DFT results

According to transition-state theory on r2SCAN+rVV10, the reaction C5H9O2* + H* → tBuCOOH at a full inhibitor layer of pivalic acid (bound by tBuCOOH + OH* → C5H9O2* + H2O; 3.6 per nm²) on amorphous Al₂O₃ with 7.2 OH/nm² (1.11 nm² cell) (remark: this method missed its lab check on layers' densities and losses; one patch of a glass that a learned potential made; the slab has a lower form) has a forward Arrhenius activation energy at 250 °C of 0.89 eV, a common logarithm of the preexponential factor (in s⁻¹) of the forward rate constant at 250 °C of 13.5, a lg(k_forward/s⁻¹) at 250 °C of 5.0, a common logarithm of the rate coefficient for the reverse process (per second) at 250 °C of 9.4, an EA (Arrhenius) for volatile product desorption at 250 °C of 1.03 eV and a log10 of the pre-exponential factor for product desorption in s⁻¹ at 250 °C of 18.2.

At the transition-state theory on HSE06-D3(BJ)//r2SCAN+rVV10 level, the reaction C2H5O* + H* → EtOH at a full inhibitor layer of ethanol (bound by EtOH + OH* → C2H5O* + H2O; 5.9 per nm²) on amorphous HfO₂ with 6.7 OH/nm² (1.19 nm² cell) (remark: r2SCAN+rVV10 missed its lab check on layers' densities and losses; one patch of a glass that a learned potential made) shows a forward Arrhenius activation energy at 250 °C of 0.49 eV, a lg(k_forward/s⁻¹) at 250 °C of 8.9, a common logarithm of the rate coefficient for the reverse process (per second) at 250 °C of 10.5, an EA (Arrhenius) for volatile product desorption at 250 °C of 0.75 eV and a log10 k_des (k_des in s⁻¹) for the gaseous product at 250 °C of 10.1.

At the transition-state theory on r2SCAN+rVV10 level, the reaction C4H10N* → C4H9* + HN* at a full inhibitor layer of butylamine (bound by BuNH2 → C4H10N* + ½ H2; 5.9 per nm²) on clean molybdenum (110) surface (1.54 nm² cell) (remark: this method missed its lab check on layers' densities and losses; with estimated vibrations) shows a forward Arrhenius activation energy at 250 °C of 1.30 eV, a common logarithm of the preexponential factor (in s⁻¹) of the forward rate constant at 250 °C of 13.8, a lg(k_forward/s⁻¹) at 250 °C of 1.2 and a log10 of the forward rate per site in s⁻¹ at 250 °C, ignoring the reverse reaction of 1.2.

At the transition-state theory on optB88-vdW//r2SCAN+rVV10 level, the reaction C3H9OSi* + H* → C3H10OSi at a full inhibitor layer of (diethylamino)trimethylsilane (bound by SiMe3(NEt2) + H* → SiC3H9* + C4H11N; 2.8 per nm²) on amorphous SiO₂ with 4.1 OH/nm² (1.45 nm² cell) (remark: r2SCAN+rVV10 missed its lab check on layers' densities and losses; a lower path may exist; an unconfirmed saddle; one patch of a glass that a learned potential made; the slab has a lower form; with estimated vibrations) shows a forward Arrhenius activation energy at 250 °C of 1.51 eV, a lg(k_forward/s⁻¹) at 250 °C of -1.1 and a common logarithm of the rate coefficient for the reverse process (per second) at 250 °C of 10.5.